r2SCAN+rVV10 predicts that GaAlN₂ (space group P3m1, #156) has a net moment of 0.00 μB/atom. r2SCAN meta-GGA predicts that NaGeTaO₅ (space group C2/c, #15) has a net moment of 0.00 μB/atom.